thermal ALD of TiSi2 on Si-terminated C49-TiSi2(021) (axes a < c < b) from Ti(CH3CH(CH3)O)4, then SiCl4, then H2 (doses: 10 Pa for 2 s then 100 Pa for 10 s then 100 Pa for 10 s, with 5 s purges) was studied in a mean-field microkinetic model on r2SCAN+rVV10//rev-vdW-DF2 (worse than guessing on published processes) (remark: this model missed its lab check; growth from the precursor alone may be false; the model has no sink for the precursor's carbon, so any that stays limits growth; no growth of TiSi2, with solid SiO2 favoured; that may be false, as this functional puts deposition too far uphill), where its net Si loading per cycle at T = 100 °C equals 0.00 atoms/nm² and its net Ti loading per cycle at T = 100 °C equals 0.00 atoms/nm².